A nanosheet of monoclinic HfZr2TiSe8 (P2/m, no. 10) (1 ML) was studied in rev-vdW-DF2, where its formation enthalpy equals -1.2 eV/atom. tetragonal Th3Ge2 (P4/mbm, no. 127) was studied in r²SCAN, where its formation enthalpy equals -0.8 eV/atom. Within GGA-PBE, hexagonal HfMoN2 (P-6m2, no. 187) is found to have a formation enthalpy of -0.9 eV/atom. Within PBE+D3(BJ), SbAsI6 (R3) is found to have a formation enthalpy of -0.6 eV/atom. Within PET-MAD-S 1.6+D3(BJ) (machine-learned potential), orthorhombic Ga2AlAsSb2 (Imm2, no. 44) is found to have a formation enthalpy of -0.3 eV/atom. monoclinic NaAgCo2O4 (C2/m, no. 12) was studied in GGA-PBE (remark: doubtful: it includes the strain energy of another functional's geometry), where its formation enthalpy equals -0.9 eV/atom. Within GGA-PBEsol, In3Ga2As3Sb2 (R3m) is found to have a formation enthalpy of -0.1 eV/atom. monoclinic ZrSnTe4 (P2/m, no. 10) was studied in optB88-vdW (remark: doubtful: it includes the strain energy of another functional's geometry), where its formation enthalpy equals -0.4 eV/atom.